Calculated properties

PBEsol gives Bi substituting for Se in a sheet of Sn2S3Se (1 in 6) a calculated HOMO-LUMO gap of 0.140 eV.

PBEsol gives a neutral oxygen vacancy (V_O) (2-fold site) in NiBi₂PtO₆ (R3) (30-atom cell) a calculated HOMO-LUMO gap of 0.119 eV.

r2SCAN+D3(BJ)-ATM gives a neutral Hg vacancy (site 3 of 5) in MgHg5SeTe5 (P1) (36-atom cell) a calculated HOMO-LUMO gap of 0.000 eV.

rVV10 gives a neutral molybdenum vacancy (V_Mo) (next to 4 Se and 2 Te) in WMoSe₂Te₂ (Pmm2) (24-atom cell) a calculated HOMO-LUMO gap of 0.000 eV.

PBEsol gives Cd2HgSeTe2 (Cm) a calculated HOMO-LUMO gap of 0.000 eV.

HSE06 gives a tungsten atom occupying a scandium lattice site (W_Sc) in ScCo (Pm3̄m) (1 in 16) (remark: doubtful: the moment doesn't fit the electron count, so bands are partly filled on this k-mesh) a calculated HOMO-LUMO gap of 0.000 eV, a total magnetization of the cell of 5.25 μB and a maximum local spin moment of 1.423 μB.

DSH gives a gadolinium atom occupying a strontium lattice site (Gd_Sr) (4-fold site) in SrHfO₃ (Cmcm) (1 in 8) a calculated HOMO-LUMO gap of 0.000 eV.

DD-RSH-CAM predicts that Ca substituting for Sc in Sr2ScBiO6 (P21/c) (1 in 4) has a calculated HOMO-LUMO gap of 0.000 eV, a total magnetization of the cell of 1 μB and a maximum local spin moment of 0.166 μB.